Computed values

| Compound | Space group | System | Theory | Remark | Result |
|---|---|---|---|---|---|
| ordered Ga₀.₅Al₀.₅Sb | R3m, no. 160 | biaxially strained by +1.2% in the (0001) plane | WC | - | atomic volume 29 A^3/atom |
| Tl2Ga2S3Se | R3m | - | DFT (LDA) | doubtful: it includes the strain energy of another functional's geometry | E_f -0.4 eV per atom |
| ordered Cd₀.₆Mg₀.₄S₀.₈Se₀.₂ | R3m, no. 160 | - | DFT-PBEsol | - | incompressibility 57 GPa |
| ordered K₀.₅Na₀.₅Mg₀.₇₅Zn₀.₂₅P | Fmm2, no. 42 | - | DFT-PBEsol | - | average electron effective mass 0.18 m0 |